Calculated properties

Q: What does r2SCAN on r2SCAN+rVV10 geometries give for one He atom in amorphous Al2SiO5 (at one cell's bottleneck, in a ring of 3 Al, 2 Si and 5 O atoms, centred 1.78 Å from the nearest atom of the undisturbed glass, closest contact He to O 2.06 Å) (remark: not checked against measurements; a learned potential made the glass; counted from a lower form of the glass)?
A: The Ea for diffusion (highest transition state on the easiest route through the glass vs. the most stable site) is 1.01 eV.

Task: estimate the rev-vdW-DF2 on r2SCAN+rVV10 geometries result for one CH4 molecule in hydrogenated amorphous silicon carbonitride (SiCN:H) with 21% H (modelled as Si46N32C26H28) (remark: not checked against measurements; the glass is a bond-switching model; for the intact gas, which may also react with the glass; in some cells counted from a lower form of the glass).
Answer: diffusion energy barrier ΔE_diff (top of the easiest pathway through the glass, with the lowest-energy site as zero), median value for 5 cells 2.95 eV

Task: estimate the rev-vdW-DF2 on r2SCAN+rVV10 geometries result for one Kr atom in a-SiBCN (8 at.% H, Si28B24N54C8H10 supercell) (remark: not checked against measurements; the glass is a bond-switching model; in some cells counted from a lower form of the glass).
Answer: diffusion energy barrier ΔE_diff (top of the easiest pathway through the glass, with the lowest-energy site as zero), median value for 5 cells 2.55 eV

Task: estimate the r2SCAN on r2SCAN+rVV10 geometries result for one triplet O2 molecule in a-C:H with a hydrogen content of 36 at.% (simulation cell C96H54) (at one cell's bottleneck, in a ring of 26 C atoms, centred 1.43 Å from the nearest atom of the undisturbed glass, closest contact O to H 1.70 Å) (remark: not checked against measurements; the glass is a bond-switching model; the search can miss sites where the gas takes an electron or reacts; another electronic state may be lower).
Answer: Ea for diffusion (highest transition state on the easiest route through the glass vs. the most stable site) 2.00 eV

Task: estimate the PBE0-D3(BJ) on r2SCAN+rVV10 geometries result for one Ar atom in Al2O3 (amorphous) (at one cell's bottleneck, in a ring of 6 Al and 6 O atoms, centred 1.42 Å from the nearest atom of the undisturbed glass, closest contact Ar to Al 2.45 Å) (remark: not checked against measurements; a learned potential made the glass; bonds of the glass change; counted from a lower form of the glass).
Answer: Ea for diffusion (highest transition state on the easiest route through the glass vs. the most stable site) 3.04 eV

Task: estimate the r2SCAN+rVV10 result for one NH3 molecule in amorphous silicon nitride with 20 at.% incorporated H (SiN:H, simulated as Si44N62H26) (at one cell's bottleneck, in a ring of 7 Si and 7 N atoms, centred 1.45 Å from the nearest atom of the undisturbed glass, closest contact H to H 1.67 Å) (remark: not checked against measurements; the glass is a bond-switching model; bonds of the glass change; for the intact gas, which may also react with the glass; a lower path may be missing; counted from a lower form of the glass).
Answer: Ea for diffusion (highest transition state on the easiest route through the glass vs. the most stable site) 3.21 eV

Task: estimate the rev-vdW-DF2 on r2SCAN+rVV10 geometries result for one NH3 molecule in amorphous sp²-bonded BN (at one cell's bottleneck, in a ring of 9 B and 9 N atoms, centred 2.48 Å from the nearest atom of the undisturbed glass, closest contact H to N 1.96 Å) (remark: not checked against measurements; the glass is a bond-switching model; for the intact gas, which may also react with the glass; the barrier is only a lower bound for its path; one of the path's saddles is unconfirmed, so the barrier may be too low; a lower path may be missing; counted from a lower form of the glass).
Answer: Ea for diffusion (highest transition state on the easiest route through the glass vs. the most stable site) 3.71 eV

Q: What does PBE0-D3(BJ) on r2SCAN+rVV10 geometries give for one CO molecule in amorphous Si4O5N2 (at one cell's bottleneck, in a ring of 6 Si, 1 N and 5 O atoms, centred 1.98 Å from the nearest atom of the undisturbed glass, closest contact C to O 2.39 Å) (remark: not checked against measurements; a learned potential made the glass; for the intact gas, which may also react with the glass; a lower site may be missing)?
A: The Ea for diffusion (highest transition state on the easiest route through the glass vs. the most stable site) is 1.94 eV.

Task: estimate the r2SCAN on r2SCAN+rVV10 geometries result for one NO molecule in OSG (SiCOH) with a Si-CH2-Si to Si-O-Si ratio of 1:3 (Si32C16O48H32 cell) (at one cell's bottleneck, in a ring of 8 Si, 2 C and 6 O atoms, centred 1.35 Å from the nearest atom of the undisturbed glass, closest contact O to H 2.33 Å) (remark: not checked against measurements; the glass is a bond-switching model; the search can miss sites where the gas takes an electron or reacts; a lower site may be missing).
Answer: Ea for diffusion (highest transition state on the easiest route through the glass vs. the most stable site) 0.68 eV

Task: estimate the r2SCAN on r2SCAN+rVV10 geometries result for one H2O molecule in Ga2O3 (amorphous) (remark: not checked against measurements; a learned potential made the glass; for the intact gas, which may also react with the glass; may be too low, as a cell with no path isn't counted; in some cells the gas reacts beyond the saddle, or one of the path's saddles is unconfirmed, so the barrier may be too low, or a lower site may be missing).
Answer: barrier to diffusion (highest point of the easiest path through the glass, relative to the lowest site, median from one cell) 2.62 eV

Task: estimate the rev-vdW-DF2 on r2SCAN+rVV10 geometries result for one H2 molecule in InGaZnO4 (amorphous) (at one cell's bottleneck, in a ring of 2 Ga, 1 In, 2 Zn and 5 O atoms, centred 1.55 Å from the nearest atom of the undisturbed glass, closest contact H to O 1.86 Å) (remark: not checked against measurements; a learned potential made the glass; bonds of the glass change; for the intact gas, which may also react with the glass; the energy may include a settling of the glass).
Answer: Ea for diffusion (highest transition state on the easiest route through the glass vs. the most stable site) 1.40 eV

Task: estimate the rev-vdW-DF2 on r2SCAN+rVV10 geometries result for one N2 molecule in Si30C10O55H30 model of organosilicate glass (SiCOH) with a methyl-to-silicon ratio of 1:3 (remark: not checked against measurements; the glass is a bond-switching model; in some cells what the saddle joins is unconfirmed, or the top is approximate, as no saddle converged, or the barrier is only a lower bound for its path, or a structure isn't fully relaxed).
Answer: diffusion energy barrier ΔE_diff (top of the easiest pathway through the glass, with the lowest-energy site as zero), median value for 5 cells 0.77 eV

Q: What does r2SCAN+rVV10 give for one triplet O2 molecule in normal-density SiO2 continuous random network generated by bond switching (remark: this method missed its lab check on average over such films; the glass is a bond-switching model; the search can miss sites where the gas takes an electron or reacts; in some cells a structure isn't fully relaxed)?
A: The diffusion energy barrier ΔE_diff (top of the easiest pathway through the glass, with the lowest-energy site as zero), median value for 5 cells is 0.72 eV and the diffusion barrier height ΔE‡ + ΔZPE (highest point of the easiest path through the glass minus the lowest site, median of 5 cells) is 0.74 eV.

Q: What does rev-vdW-DF2 on r2SCAN+rVV10 geometries give for one Ar atom in Si2N2O (amorphous) (remark: not checked against measurements; a learned potential made the glass; in some cells counted from a lower form of the glass)?
A: The diffusion energy barrier ΔE_diff (top of the easiest pathway through the glass, with the lowest-energy site as zero), median value for 5 cells is 4.06 eV.

Task: estimate the rev-vdW-DF2 on r2SCAN+rVV10 geometries result for one Ne atom in HfO2 (amorphous) (remark: not checked against measurements; a learned potential made the glass; in some cells the gas only turns or shifts at the saddle, or a lower path may be missing, or a structure isn't fully relaxed).
Answer: diffusion energy barrier ΔE_diff (top of the easiest pathway through the glass, with the lowest-energy site as zero), median value for 5 cells 2.20 eV